Calculated properties

Calculations on monoclinic Pb₃GeBr₆Cl₂ in C2/m, No. 12 with r²SCAN+rVV10 yield an enthalpy of formation of -0.98 eV per atom. When U5O12Cl (phase not stated) is measured, the formation enthalpy is -5854.4 kJ/mol (single crystal, 298 K). With r²SCAN+U, we obtain for orthorhombic U₅O₁₂Cl in Pmma, No. 51 an enthalpy of formation of -3.38 eV per atom. Calculations on tetragonal MgNbRu₂ in P4/mmm, No. 123 with DFT-r2SCAN yield an enthalpy of formation of -0.26 eV per atom. With r²SCAN+rVV10, we obtain for triclinic C₈H₁₈MnN₁₆O₆ in P1̄, No. 2 an enthalpy of formation of -0.30 eV per atom. With DFT-r2SCAN, we obtain for monoclinic YSc₁₂Zr₅ in C2/m, No. 12 an enthalpy of formation of 0.06 eV per atom. With DFT-r2SCAN, we obtain for hexagonal Mg₃Rh₃CuGa₂ in P6̄2m, No. 189 an enthalpy of formation of -0.46 eV per atom. Calculations on tetragonal Tl₂OsCl₆ in I4/mmm, No. 139 with r²SCAN+rVV10 yield an enthalpy of formation of -1.00 eV per atom. Experiment gives CaTl (Pm-3m) a formation enthalpy of -163.2 kJ/mol. With DFT-r2SCAN, we obtain for B2 CaTl an enthalpy of formation of -0.53 eV per atom. Calculations on monoclinic ordered VGa₀.₂₅Al₀.₇₅ in C2/m, No. 12 with DFT-r2SCAN yield an enthalpy of formation of -0.31 eV per atom. With r²SCAN+rVV10, we obtain for orthorhombic Ba₂ZrSeS₃ in Immm, No. 71 an enthalpy of formation of -2.15 eV per atom. With DFT-r2SCAN, we obtain for tetragonal Mg₂PdIn₂ in I4₁/amd, No. 141 an enthalpy of formation of -0.34 eV per atom. Calculations on Ni3Zn4 in R-3m with DFT-r2SCAN yield an enthalpy of formation of -0.15 eV per atom. With DFT-r2SCAN, we obtain for orthorhombic Ti₄CSb₂ in Pbam, No. 55 an enthalpy of formation of -0.67 eV per atom. Calculations on rhombohedral Fr₂ZrTe₃O₁₂ in R3̄m, No. 166 with DFT-r2SCAN yield an enthalpy of formation of -1.76 eV per atom. With DFT-r2SCAN, we obtain for Li4Mg2HgGa in P-4m2 an enthalpy of formation of -0.27 eV per atom. Calculations on DyMnGe in Pnma with DFT-r2SCAN yield an enthalpy of formation of -0.71 eV per atom.